- FeNbF6 (Fm-3m), neutral Fe vacancy, 32-atom cell: DFT (r2SCAN) net spin moment of the cell 10 μB, largest spin moment on one atom 3.683 μB
- Ge2W(101) surface (I4/mmm, #139), 15.3-Å-thick slab: TASK density of states within about 0.2 eV of the Fermi level 0.354 states/eV per atom
- As2Se3 (P-3m1, #164), 2D slab, 2L: HSE06+D3 mean distance to the nearest neighbour 2.632 Å, height between the outermost atoms 15.99 Å, mean spacing of the layers 9.611 Å
- Mg3Pt7(100) surface (C2/m, #12), 6.9-Å-thick slab: DFT (r2SCAN) density of states within about 0.2 eV of the Fermi level 0.727 states/eV per atom
- O3ScY(10-11) surface (R-3, #148), 4.5-Å-thick slab: HSE03+SOC (remark: doubtful: it includes the strain energy of another functional's geometry) surface energy 1.44 J/m²
- Cu3Ni4(100) surface (I4/mmm, #139), 6.2-Å-thick slab: DFT (r2SCAN) work function 4.47 eV
- Na7Ag5Sb4O16 (P2): hybrid DFT (HSE06) mean distance from Ag to its 2 nearest neighbours 2.198 Å, mean distance from Na to its 2 nearest neighbours 2.395 Å
- ScGaO3 (P63/mmc), (10-10) surface, 8.6 Å film: r²SCAN+rVV10 ionization potential 5.48 eV
- C5Ta4W(100) surface (C2/m, #12), 9.0-Å-thick slab: hybrid DFT (HSE06) work function 4.12 eV
- AsGaIn2P2(100) surface (I-4m2, #119), 4.1-Å-thick slab: hybrid DFT (HSE06) mean distance to the nearest neighbour 2.416 Å, distance between the film's outermost nuclei 4.773 Å, shortest distance between two atoms 2.286 Å
- ordered LaZnSi0.25Ge0.75 (Imm2, #44): DFT (PBEsol) volume 22.2 Å³ per atom
- Al5Ca2SnSr3 (P-6m2, #187): DFT (r2SCAN) density of states within about 0.4 eV of the Fermi level 0.397 states/eV per atom
- AgPd4 (C2/m, #12), In at the Pd position (next to 4 Ag and 8 Pd), substituted fraction x = 1/28: hybrid DFT (HSE06) (remark: doubtful: it includes the strain energy of another functional's geometry) substitution energy -2.36 eV
- Au6Pd7Sn3 (P4/mmm, #123), neutral interstitial C atom, 32 atoms/cell: DFT (PBEsol) density of states within about 0.4 eV of the Fermi level 0.360 states/eV per atom
- MgO7Zn6 (R3m, #160), neutral Mg-on-Zn antisite (site 5 of 6), 42-atom cell, chemical potentials of the pure elements: r²SCAN+D3(BJ) defect formation energy -2.53 eV
- Ag3NaS2 (Fd-3m, #227), Ni at the Ag position, substituted fraction x = 1/12: DFT (r2SCAN) net spin moment of the cell 1 μB, largest spin moment on one atom 0.873 μB